{"compound": "zincblende GeSi", "system": "Rh_Si defect, ordered approximant, zero net defect charge, unpaired electrons: 1", "method": "PBEsol (partly with r²SCAN force constants) + T-matrix and Boltzmann transport", "remark": "the same calculation in r2SCAN missed its lab check; leaves out scattering by the defect's spin or reorientation; rough, as its electronic state depends on the k-points; the real, disordered material conducts heat much less well", "defect concentration for a 10% reduction in lattice thermal conductivity at 300 K [per cm³]": 6.8e+17, "defect concentration for a 50% reduction in lattice thermal conductivity at 300 K [per cm³]": 1.6e+19}
{"compound": "4H-SiC", "space_group": "P63mc", "system": "H on C's site, 4H polytype, quasi-cubic (k) C site, charge -1, H relaxed off the site, no free-carrier scattering, averaged over directions", "method": "r²SCAN + T-matrix and Boltzmann transport", "remark": "this method missed its lab check on dopants that give free carriers; the defect's scattering is probably a little low; rough, as a distortion around the defect is nearly unstable", "defect concentration for a 10% reduction in lattice thermal conductivity at 300 K [per cm³]": 1.3e+18, "defect concentration for a 50% reduction in lattice thermal conductivity at 300 K [per cm³]": 2e+19}